{"formula": "rhombohedral BaTiO3", "case": "Mo substituting for Ti, substituted fraction x = 1/7", "xc": "HSE06", "theoretical widest gap near the Fermi level [eV]": 2.698, "theoretical gap between filled and empty levels [eV]": 0.000, "experimental value": "BaTiO3 (P4mm): band gap = 3.2 eV (undoped)"}
{"formula": "K2NiO2(110) slab", "sg": "I4/mmm", "case": "thickness t = 11.1 Å", "xc": "r²SCAN", "surface energy [J/m²]": 0.2}